Computed values

Calculations on a sheet of InGaSe2 [Pm] (2 layers) with rVV10 yield an electron affinity (EA) of 4.62 eV.
With rev-vdW-DF2, we obtain for scacchite (MnCl2) [R-3m] (remark: not the ground state) a cell parameter a of 3.661 Å, a c lattice constant of 17.39 Å, a density ρ of 3.106 g/cm3, an average nearest-neighbor distance of 2.530 Å and a mean interlayer distance of 5.795 Å. Experimentally, it has a = 3.69, c = 17.51 Å (C19) and a density of 2.977 g/cm³ (C19).
Calculations on Hf2Pt5NiSi8 [Pm] with DFT (PBEsol) yield a formation energy per atom of -0.57 eV/atom.
With DFT (PBEsol), we obtain for the (100) surface of Cd3SeS2 [Imm2] (8.4 Å film) a surface energy per unit area of 0.39 J/m2.
With DFT (r2SCAN), we obtain for monoclinic barium bismuthate [C2/m] a DOS within ~0.4 eV of E_F of 0.036 states/eV per atom.
With hybrid DFT (HSE06), we obtain for a (110) slab of titanium chromium nitride (TiCrN2) [P4/mmm] (d_slab = 6.2 Å) (remark: doubtful: this k-mesh is coarse for a metal) a vacuum work function of 3.30 eV.
With DFT (PBE), we obtain for a (11-20) slab of Ag3In intermetallic [P-6m2] (d_slab = 6.1 Å) an average nearest-neighbor distance of 2.846 Å, a slab thickness d between the centres of the outermost atoms of 5.422 Å and a minimum distance between any two atoms of 2.809 Å.
Calculations on the (100) surface of Ga3Al2As5 [Imm2] (4.1 Å film) with SCAN yield a calculated smallest direct gap of 1.972 eV. In experiments on Al0.40Ga0.60As (alloy, F-43m), the band gap is 1.92 eV (film, 296 K, band-edge photoluminescence peak energy, composition by AES).
Calculations on ordered ZrNCl0.5Br0.5 [R3m] with PBE+D3(BJ) yield an elastic constant C13 of 16.47 GPa, an elastic constant C33 of 45.90 GPa, an elastic constant C44 of 9.79 GPa and a Poisson's ratio (Voigt–Reuss–Hill average) of 0.298.
Calculations on a two-dimensional crystal of In5GaTe4Se2 with SevenNet-0 (machine-learned potential) yield a formation energy per atom of -0.42 eV/atom.
With revPBE+D3, we obtain for Cd2PCl [R3m] an atomic volume of 28.0 Å^3/atom.
With DFT (PBE), we obtain for the Ga3PAs2 (100) surface [Imm2] (d_slab = 7.9 Å) an ionization potential (IP) of 5.09 eV.